Simulation summary

Task: estimate the r2SCAN+rVV10 result for Eu(NH3)2Br2 in C2/m, #12.
Answer: site moments (Eu) 6.81 μB

Task: estimate the r2SCAN result for intermetallic Ta2CrFe in Cmcm, #63.
Answer: site moments (Ta) -0.09 μB and site moments (Fe) 1.64 μB

Q: What does r2SCAN give for intermetallic Fe4Pd5Pt4 in I4/m, #87?
A: The site moments (Fe) is 3.48 μB and the site moments (Pt) is 0.40 μB.

Task: estimate the r2SCAN result for intermetallic LaAg in Cmcm, #63.
Answer: site moments (La) 0.06 μB

Task: estimate the r2SCAN result for the zirconium niobium carbide Zr4NbC4 in I4/m, #87.
Answer: site moments (Nb) 0.13 μB

Task: estimate the r2SCAN result for KGd(BH4)4 in P21/c, #14.
Answer: site moments (Gd) 6.87 μB

Task: estimate the r2SCAN result for intermetallic Ti2W3 in R-3m, #166.
Answer: site moments (Ti) 0.20 μB

Q: What does r2SCAN+U give for NaNiIrO4 in Imma?
A: The site moments (Ni) is 1.58 μB and the site moments (Ir) is -0.78 μB.

Q: What does r2SCAN+U give for Na2CoCl6 in P21/c?
A: The site moments (Co) is 1.51 μB.

Task: estimate the r2SCAN result for intermetallic Sr2Ca6PtAg in Fm-3m, #225.
Answer: site moments (Sr) 0.09 μB and site moments (Pt) 0.07 μB

Task: estimate the r2SCAN result for Cr4GeC2As in P-6m2.
Answer: site moments (Ge) 0.10 μB and site moments (As) -0.13 μB

Task: estimate the r2SCAN result for intermetallic Fe4RhPd4 in I4/mmm, #139.
Answer: site moments (Fe) 3.32 μB, site moments (Rh) 0.97 μB and site moments (Pd) 0.38 μB

Task: estimate the r2SCAN result for Gd5Si3 in P63/mcm.
Answer: site moments (Si) -0.18 μB

Task: estimate the r2SCAN result for the manganese gallium sulfide Mn2GaS4 in Fd-3m, #227.
Answer: site moments (Mn) 4.10 μB and site moments (Ga) 0.05 μB

Q: What does r2SCAN+U give for the manganese aluminum chromium oxide MnAlCrO4 in Imma, #74?
A: The site moments (Mn) is 4.02 μB and the site moments (Cr) is -2.43 μB.

Task: estimate the r2SCAN result for LaCeSe2F2 in P4mm, #99.
Answer: site moments (Ce) 0.97 μB